formula  symmetry  case  functional  remark  result
Mg5HgO6  C2/m  -  optB88-vdW  -  calculated smallest direct gap 2.148 eV
Sn3Pb4Te7  R3m, No. 160  -  PBEsol  doubtful: the gap is so narrow that the bands may be inverted  electron effective mass 0.11 m_e
In3Se3S  R-3m  -  PBEsol  -  density of states within about 0.4 eV of the Fermi level 0.321 states/eV per atom; shear modulus (Hill average) 9.56 GPa; Young's modulus (Hill average) 27.08 GPa; elastic constant C11 68.66 GPa; elastic constant C12 44.04 GPa; elastic constant C13 44.36 GPa
BiSF  P6_3mc, No. 186  in the BiSeF lattice  r²SCAN+D3(BJ)  -  elastic Debye temperature 164.4 K
GaAlIn2Se4  P1, No. 1  -  HSE06  -  calculated smallest direct gap 1.347 eV
Cd3Mn2Zr  P4/mmm, No. 123  -  r²SCAN-L  -  calculated band gap 0.0 eV
tetragonal HfSrO3  -  under uniaxial strain of -0.75% in the [110] direction  HSE06  doubtful  hole mass (harmonic mean over directions) 2.090 m_e
Mn2BaPAs  I4mm, No. 107  -  TM  -  magnetic moment 0.7 μB/atom
ReWS4  -  free-standing 2D crystal  PBEsol  -  work function 4.3 eV
C32H30O8S2  P-1  at 1.5 GPa  v2-sregTM  doubtful  electron effective mass 3.71 m_e
WTa7  Cmmm, No. 65  -  EAM (force field)  -  bulk modulus 204 GPa
C6H4Br2O2S  Pc, No. 7  -  rVV10  -  volume 13 Å³/atom
Ni3Co7  C2/m, No. 12  -  SevenNet-l3i5 (machine-learned potential)  -  volume 11 Å³/atom
C10H9BrN2O  P-1, No. 2  -  rVV10  -  volume 10 Å³/atom
rocksalt CdTe  -  -1.5% (111) biaxial strain  r2SCAN  -  density of states within about 0.2 eV of the Fermi level 0.405 states/eV per atom; mean Fermi velocity 5.169 10⁵ m/s; energy relative to the unstrained cell 3.276 meV/atom; mean in-plane stress, positive in tension -1.191 GPa
Pt2SnHfS8  P2/m, No. 10  -  HISS+SOC  -  calculated band gap 0.8 eV
Sn2Ni3Cu2  C2/m, No. 12  -  PET-OMat-S (machine-learned potential)  -  lowest optical phonon at the zone centre (negative if imaginary) 50.72 cm⁻¹
TaRuPb2O6  P4/mmm, No. 123  -  r²SCAN+SOC  -  density of states within about 0.2 eV of the Fermi level 0.214 states/eV per atom; largest spin moment on one atom 0.769 μB; largest orbital moment on one atom, in size 0.033 μB
Al9Tl3N2  P-3m1  -  PBEsol  -  density of states within about 0.4 eV of the Fermi level 0.356 states/eV per atom
CoMnTi4  Cmmm, No. 65  -  MACE-MPA-0 (machine-learned potential)  -  bulk modulus 146 GPa
Pd8PtBa3  R-3m, No. 166  in the Ca3PtPd8 lattice  r2SCAN  -  density of states within about 0.4 eV of the Fermi level 0.551 states/eV per atom; shear modulus (Hill average) 46.94 GPa; Young's modulus (Hill average) 128.7 GPa; elastic constant C11 230.3 GPa; elastic constant C12 143.6 GPa; elastic constant C13 127.0 GPa
NiMo4Ti5  P4/mmm, No. 123  -  MACE-MPA-0 (machine-learned potential)  -  lowest optical phonon at the zone centre (negative if imaginary) 30.97 cm⁻¹
GaNa3I4  I4/mmm, No. 139  under uniaxial strain of -3% in the [110] direction  PET-OMat-S (machine-learned potential)  -  energy relative to the unstrained cell 1.895 meV/atom; uniaxial stress, positive in tension -0.568 GPa
Ge3SiC2  Cm, No. 8  pressure: 2.5 GPa  GFN1-xTB (tight binding)  -  volume 16 Å³/atom
HfTiO4  P-421m  +1.6% biaxial strain in the (001) plane, other dimensions held  MS2  -  energy relative to the unstrained cell 8.221 meV/atom; mean in-plane stress, positive in tension 7.160 GPa
ZnIn2SiO4  C2/m, No. 12  +3% (001) biaxial strain  PBEsol  -  reflectance at 589 nm 45.18 %; refractive index at 589 nm 2.857; extinction coefficient at 589 nm 2.443; refractive index at 193 nm 1.547; extinction coefficient at 193 nm 0.927
CuCoIrW  F-43m, No. 216  -  LDA  -  density of states within about 0.2 eV of the Fermi level 0.750 states/eV per atom; mean Fermi velocity 2.433 10⁵ m/s; spin polarisation near the Fermi level 23.09 %; largest spin moment on one atom 0.803 μB
C7Br9N  Fdd2, No. 43  -  PET-OMAD-S+D3(BJ) (machine-learned potential)  -  lowest optical phonon at the zone centre (negative if imaginary) 13.77 cm⁻¹
Rh2ScYbTe2  P-4m2, No. 115  -1% (001) biaxial strain  HSE06  4f levels left out  calculated band gap 0.0 eV
GaIn5P4Sb2  Pmm2, No. 25  -1.6% (010) biaxial strain  PBEsol  -  volume 27 Å³/atom
Pd4NdLa2Mg4  Immm, No. 71  -  PBEsol  -  formation energy -0.6 eV/atom
Sr3Cu2O5  Immm  -  LAK  -  density of states within about 0.2 eV of the Fermi level 0.221 states/eV per atom